Within r²SCAN, Y6SbS6 [R-3, rhombohedral] is found to have a magnetic moment per atom of 0.00 μ_B/atom.
YGaSi [Cmcm] was studied in r²SCAN, where its magnetic moment per atom equals 0.00 μ_B/atom.
Lu3TaO7 [C2221, orthorhombic] was studied in r²SCAN, where its magnetic moment per atom equals 0.00 μ_B/atom.
Aurivillius-phase Bi2W2O9 [Pbcn, orthorhombic] was studied in r²SCAN, where its magnetic moment per atom equals 0.00 μ_B/atom.
Mg2ZnSb6 [I4122, tetragonal] was studied in r²SCAN+rVV10, where its magnetic moment per atom equals 0.00 μ_B/atom.
Al4As2S3 [Imm2, orthorhombic] was studied in r²SCAN+rVV10, where its magnetic moment per atom equals 0.00 μ_B/atom.
Within r²SCAN+rVV10, SnGeAs2 [R3m, rhombohedral] is found to have a magnetic moment per atom of 0.00 μ_B/atom.
LiSc3C [Pm-3m] was studied in r²SCAN, where its magnetic moment per atom equals 0.00 μ_B/atom.
Na4CdP2 [P21/m] was studied in r²SCAN+rVV10, where its magnetic moment per atom equals 0.00 μ_B/atom.
Cr2B5 [P-3m1, trigonal] was studied in r²SCAN (remark: the magnetic order is undecided), where its magnetic moment per atom equals 0.00 μ_B/atom.
Nb2O5 [P21/c, monoclinic] was studied in r²SCAN, where its magnetic moment per atom equals 0.00 μ_B/atom.
ScMoC2 [P63/mmc] was studied in GGA-PBEsol, where its magnetic moment per atom equals 0.00 μ_B/atom.
Within r²SCAN+U, BaUO4 [Pbcm] is found to have a magnetic moment per atom of 0.00 μ_B/atom.
Within r²SCAN+rVV10, Sb6Te13 [P-3m1, trigonal] is found to have a magnetic moment per atom of 0.00 μ_B/atom.
Within r²SCAN, CaSnN2 [R-3m, rhombohedral] is found to have a magnetic moment per atom of 0.00 μ_B/atom.
Within r²SCAN+rVV10, KAuS [Pnma, orthorhombic] is found to have a magnetic moment per atom of 0.00 μ_B/atom.
Within r²SCAN+rVV10, CuCdGe3As5 [Cc, monoclinic] is found to have a magnetic moment per atom of 0.00 μ_B/atom.
Within r²SCAN+U, Na4CaFe3(PO4)4 [P-1] (remark: the magnetic order is undecided) is found to have a magnetic moment per atom of 0.14 μ_B/atom.
MgAlGe [P4/nmm] was studied in r²SCAN, where its magnetic moment per atom equals 0.00 μ_B/atom.
BP4O7N3 [Cc] was studied in r²SCAN, where its magnetic moment per atom equals 0.00 μ_B/atom.
Within r²SCAN+rVV10, LuYAsTe [R3m] is found to have a magnetic moment per atom of 0.00 μ_B/atom.
Within GGA-PBEsol, BaPt2B2 [I4/mmm] is found to have a magnetic moment per atom of 0.00 μ_B/atom.
Y4Sb3Te5 [P-4m2, tetragonal] was studied in r²SCAN+rVV10, where its magnetic moment per atom equals 0.00 μ_B/atom.
FeGa3N4 [Pmm2] was studied in r²SCAN, where its magnetic moment per atom equals 0.00 μ_B/atom.